InGaAs2, recoiling As atom, CuAu-ordered zinc blende structure, bonded to 2 Ga and 2 In, 144-atom cell at 0 K, kicked about 3° off [1-11], 5° from pointing at a bonded neighbour, on a line that passes 0.2 Å from the Ga atom 2.5 Å ahead by r2SCAN molecular dynamics (remark: not checked against measurements; from the kinematics of one head-on collision with a free atom) -> minimum Xe ion energy to give the threshold recoil (for any lasting damage) 10.3 eV, minimum electron energy to give the threshold recoil (for any lasting damage) 259 keV